Calculated properties

At the ωB97X-D3(BJ) level, the gas-phase exchange reaction Sb(N(CH3)2)3 + SiH2Cl2 → Sb(N(CH3)2)2Cl + SiH2ClN(CH3)2 shows a reaction entropy change ΔS at 298 K and a pressure of 1 bar of 19.1 J/(mol K) and a ΔZPVE from reactants to products of 2.6 kJ mol⁻¹.
At the ωB97X-D3(BJ) level, the gas-phase reaction Hf(MeCp)2(CH3)2 + Si(OH)(NH2)3 → Hf(OSi(NH2)3)(MeCp)(CH3)2 + MeCpH (second reactant: a molecular model of a silanol on nitride; surface modeled: silicon nitride; MeCpH: 1-methylcyclopentadiene) (remark: the new group bends back onto the metal, which a surface may not allow) shows a reaction entropy change ΔS at 298 K and a pressure of 1 bar of 10.1 J/(mol K) and a ΔZPVE from reactants to products of -2.1 kJ mol⁻¹.
At the ωB97X-D3(BJ) level, the gas-phase ligand exchange MoO2(acac)2 + Al(CH3)3 → MoO2(acac)(CH3) + Al(acac)(CH3)2 (acac: acetylacetonate) shows a reaction entropy change ΔS at 298 K and a pressure of 1 bar of 6.6 J/(mol K) and a ΔZPVE from reactants to products of 5.6 kJ mol⁻¹.
According to ωB97X-D3(BJ), the gas-phase ligand exchange WH2Cp2 + SiH3N(CH3)2 → WH(N(CH3)2)Cp2 + SiH4 has a reaction entropy change ΔS at 298 K and a pressure of 1 bar of -31.7 J/(mol K) and a ΔZPVE from reactants to products of -5.2 kJ mol⁻¹.
According to ωB97X-D3(BJ), the gas-phase ligand-exchange reaction Mo(CH3)2Cl2 + Al(CH3)3 → Mo(CH3)3Cl + Al(CH3)2Cl has a reaction entropy change ΔS at 298 K and a pressure of 1 bar of 2.8 J/(mol K) and a ΔZPVE from reactants to products of -0.2 kJ mol⁻¹.
At the ωB97X-D3(BJ) level, the gas-phase ligand exchange SiHCl3 + SnCl4 → SiCl4 + SnHCl3 shows a reaction entropy change ΔS at 298 K and a pressure of 1 bar of -2.6 J/(mol K) and a ΔZPVE from reactants to products of -2.9 kJ mol⁻¹.
At the ωB97X-D3(BJ) level, the gas-phase ligand exchange NiH(tmeda)Cl + SiH4 → NiH2(tmeda) + SiH3Cl (tmeda: tetramethylethylenediamine) (remark: a ground state's spin is unsure) shows a reaction entropy change ΔS at 298 K and a pressure of 1 bar of -5.9 J/(mol K) and a ΔZPVE from reactants to products of 4.6 kJ mol⁻¹.
At the ωB97X-D3(BJ) level, the gas-phase ligand-exchange reaction Ti(C2H5)2F2 + Zn(C2H5)2 → Ti(C2H5)3F + Zn(C2H5)F shows a reaction entropy change ΔS at 298 K and a pressure of 1 bar of 1.6 J/(mol K) and a ΔZPVE from reactants to products of -3.3 kJ mol⁻¹.
At the ωB97X-D3(BJ) level, the gas-phase ligand-exchange reaction WOCl4 + Ga(CH3)3 → WO(CH3)Cl3 + Ga(CH3)2Cl shows a reaction entropy change ΔS at 298 K and a pressure of 1 bar of 11.0 J/(mol K) and a ΔZPVE from reactants to products of 4.1 kJ mol⁻¹.
According to ωB97X-D3(BJ), the gas-phase ligand exchange Ni(C2H5)Cl + Zn(C2H5)2 → Ni(C2H5)2 + Zn(C2H5)Cl has a reaction entropy change ΔS at 298 K and a pressure of 1 bar of -29.6 J/(mol K) and a ΔZPVE from reactants to products of 0.5 kJ mol⁻¹.
At the ωB97X-D3(BJ) level, Hf(CH3O)4 + CH3 → Hf(CH3O)3(HCHO) + CH4 (abstraction, gas phase) shows a reaction entropy change ΔS at 298 K and a pressure of 1 bar of 28.3 J/(mol K) and a ΔZPVE from reactants to products of 1.2 kJ mol⁻¹.
According to ωB97X-D3(BJ), the oxidative addition reaction Ir(CH2CHCH2)(CO)3 + H2 → IrH2(CH2CHCH2)(CO)3 in the gas phase has a reaction entropy change ΔS at 298 K and a pressure of 1 bar of -101.9 J/(mol K) and a ΔZPVE from reactants to products of 18.0 kJ mol⁻¹.
According to ωB97X-D3(BJ), the gas-phase ligand exchange Cu(acac)2 + AlI3 → Cu(acac)I + Al(acac)I2 (acac: acetylacetonate) has a reaction entropy change ΔS at 298 K and a pressure of 1 bar of 9.8 J/(mol K) and a ΔZPVE from reactants to products of 2.1 kJ mol⁻¹.
At the ωB97X-D3(BJ) level, the gas-phase ligand-exchange reaction ScCl3 + Ga(CH3)3 → Sc(CH3)Cl2 + Ga(CH3)2Cl shows a reaction entropy change ΔS at 298 K and a pressure of 1 bar of 24.1 J/(mol K) and a ΔZPVE from reactants to products of -3.5 kJ mol⁻¹.
At the ωB97X-D3(BJ) level, RuH2(PF3)4 + NH2 → RuH(PF3)4 + NH3 (abstraction, gas phase) shows a reaction entropy change ΔS at 298 K and a pressure of 1 bar of 2.3 J/(mol K) and a ΔZPVE from reactants to products of 17.6 kJ mol⁻¹.
At the ωB97X-D3(BJ) level, the gas-phase proton-transfer reaction HfI4 + HCOOH → Hf(HCOO)I3 + HI shows a reaction entropy change ΔS at 298 K and a pressure of 1 bar of -1.1 J/(mol K) and a ΔZPVE from reactants to products of -13.7 kJ mol⁻¹.
At the ωB97X-D3(BJ) level, the gas-phase abstraction Ti(N(CH3)2)2Cl2 + OH → Ti(CH3NCH2)(N(CH3)2)Cl2 + H2O shows a reaction entropy change ΔS at 298 K and a pressure of 1 bar of 14.0 J/(mol K) and a ΔZPVE from reactants to products of 2.3 kJ mol⁻¹.
At the ωB97X-D3(BJ) level, the gas-phase proton-transfer reaction TiF4 + CH3CH2OH → Ti(CH3CH2O)F3 + HF shows a reaction entropy change ΔS at 298 K and a pressure of 1 bar of 4.3 J/(mol K) and a ΔZPVE from reactants to products of -6.8 kJ mol⁻¹.
According to ωB97X-D3(BJ), the gas-phase proton-transfer reaction Ta(CH3)3Cl2 + HCl → Ta(CH3)2Cl3 + CH4 has a reaction entropy change ΔS at 298 K and a pressure of 1 bar of -6.7 J/(mol K) and a ΔZPVE from reactants to products of 12.1 kJ mol⁻¹.
According to ωB97X-D3(BJ), the gas-phase ligand exchange Hf(CH3O)(CH3)3 + Al(CH3)3 → Hf(CH3)4 + Al(CH3O)(CH3)2 has a reaction entropy change ΔS at 298 K and a pressure of 1 bar of -8.4 J/(mol K) and a ΔZPVE from reactants to products of -1.0 kJ mol⁻¹.
At the ωB97X-D3(BJ) level, the gas-phase proton-transfer reaction RhH(PF3)4 + HCl → RhCl(PF3)4 + H2 shows a reaction entropy change ΔS at 298 K and a pressure of 1 bar of -31.3 J/(mol K) and a ΔZPVE from reactants to products of -7.6 kJ mol⁻¹.
At the ωB97X-D3(BJ) level, the gas-phase proton-transfer reaction W(NH2)2F4 + NH3 → W(NH2)3F3 + HF shows a reaction entropy change ΔS at 298 K and a pressure of 1 bar of -18.1 J/(mol K) and a ΔZPVE from reactants to products of -1.0 kJ mol⁻¹.
At the ωB97X-D3(BJ) level, the oxidative addition reaction Mo(C6H6)(CO)2 + H2O → MoH(C6H6)(OH)(CO)2 in the gas phase (remark: the path may end in a higher isomer of the product) shows a reaction entropy change ΔS at 298 K and a pressure of 1 bar of -144.1 J/(mol K) and a ΔZPVE from reactants to products of 1.1 kJ mol⁻¹.
At the ωB97X-D3(BJ) level, the gas-phase protolysis Ti(N(CH3)2)4 + (CH3)2NNH2 → Ti(CH3N(CH3)NH)(N(CH3)2)3 + HN(CH3)2 shows a reaction entropy change ΔS at 298 K and a pressure of 1 bar of -13.0 J/(mol K) and a ΔZPVE from reactants to products of 1.2 kJ mol⁻¹.